Calculated properties

When K4Pt3 (space group R-3m) is calculated with r2SCAN+rVV10, the net magnetic moment is 0.00 μB per atom.
We ran DFT (PBE) on Nb6PtAg (space group Pm-3) and found that its net magnetic moment is 0.00 μB per atom.
We ran DFT (r2SCAN) on MoGe2 (space group Pnma) and found that its density is 8.49 g/cm³, its energy above competing phases is -77 meV/atom, its cohesive energy is 4.60 eV/atom and its states at Fermi level is 0.10 per eV per atom. As measured, MoGe2 (β, MoSi2 type, I4/mmm) has a density of 8.91 g/cm³ (X-ray).
We ran DFT (r2SCAN) on In2IBr (space group Pmmn) and found that its density is 5.15 g/cm³, its energy above competing phases is 6 meV/atom and its cohesive energy is 2.49 eV/atom.
We ran r2SCAN+rVV10 on CsHgBi (space group P-6m2) and found that its density is 7.16 g/cm³, its energy above competing phases is -29 meV/atom, its cohesive energy is 1.76 eV/atom and its states at Fermi level is 0.07 per eV per atom.
When the YSnP2 (10-14) surface (space group R-3m) is calculated with DFT (r2SCAN), the work function is 4.05 eV.
When NaC4N3 (space group P6_322) is calculated with DD-r2SCANH, the excess of the least direct gap over the band gap by DD-r2SCANH is 0.27 eV.
We ran hybrid DFT (HSE06) on NiCoO2 (space group R-3m) and found that its calculated least direct gap is 4.35 eV and its density is 6.65 g/cm³.